LDA predicts that Ni<sub>2</sub>Pt<sub>4</sub>Si<sub>3</sub> (Amm2) (remark: doubtful: it includes the strain energy of another functional's geometry) has an energy of mixing from Pt2Si and Ni2Si in the P-62m structure of 36.81 meV/atom.
PBE gives the GeSiC<sub>2</sub>(110) surface (I-42d) (H-passivated thin film, t = 7.9 Å) a computed band gap of 2.29 eV.
rev-vdW-DF2 predicts that S (P3<sub>1</sub>21) has a mean electron mass of 1.34 m_e.
PBE predicts that the (100) surface of Mg2ZnO3 (C2/m) (19.2 Å film) has a surface energy of 0.75 J/m2.
RPBE predicts that a (010)-oriented slab of NbMo (approx. thickness: 9 Å, orientation: {110} (parent cubic basis), substitution: Re for outermost Mo) (remark: doubtful) has a density of states within about 0.2 eV of the Fermi level of 0.783 states/eV per atom.
revTPSS gives a neutral Ru vacancy in FeSi-type RuSi (P213) (32-atom cell, Si-rich) (remark: doubtful: it includes the strain energy of another functional's geometry) a defect formation energy of 0.47 eV.
PBEsol gives the (001) surface of ReSTe (F-43m) (5.0 Å film) a mean distance to the nearest neighbour of 2.441 Å, a distance between the film's outermost nuclei of 3.311 Å and a shortest distance between two atoms of 2.291 Å.
PBEsol gives the CaBAs(010) surface (C2/m) (3.6 Å thick) (remark: doubtful: the cells may differ in a second way, such as a distortion that only some of them made, so their differences needn't come from the stated change) a surface energy of 0.42 J/m2.
PBE predicts that As replacing S (As<sub>S</sub>) in a sheet of ZrS<sub>2</sub> (in-plane strain ε<sub>xx</sub> = ε<sub>yy</sub> = +1%, 12.5% As) (remark: doubtful: the moment doesn't fit the electron count, so bands are partly filled on this k-mesh) has a net spin moment of the cell of 0.750 μB and a largest spin moment on one atom of 0.239 μB.
LDA predicts that the ScIn<sub>3</sub>Te<sub>4</sub>(100) surface (I-42m) (12.4 Å thick) has an electron affinity of 4.81 eV.
rev-vdW-DF2 gives 1T-SnSe<sub>2</sub> (P-3m1) a hole mass (harmonic mean over directions) of 0.587 m_e.
PBEsol gives S replacing I (S<sub>I</sub>) in KI (Immm) (biaxial ε<sub>∥</sub> = -2.25% on (110), doping level 1/16) a net spin moment of the cell of 1 μB.
PET-OMAD-S (machine-learned potential) gives the (100) surface of HfTiN (Pmn21) (4.7 Å film) a surface energy of 2.44 J/m2.
HSE06@PBE predicts that the Be<sub>3</sub>Zn<sub>3</sub>S<sub>4</sub>Se<sub>2</sub>(010) surface (Cm) (11.2 Å thick) has a computed smallest direct gap of 3.978 eV.
PBEsol gives the hexagonal Pt<sub>2</sub>Si(10-10) surface (16.9 Å thick) a surface energy of 1.79 J/m2.
optB88-vdW predicts that the Pd<sub>6</sub>GeSi<sub>2</sub>(10-10) surface (P-62m) (11.3 Å thick) has a computed band gap of 0.00 eV.